Simulation summary

r2SCAN gives K2HgSnS4 (No. 5) a mean distance between the K site and its first-shell neighbors of 3.378 Å.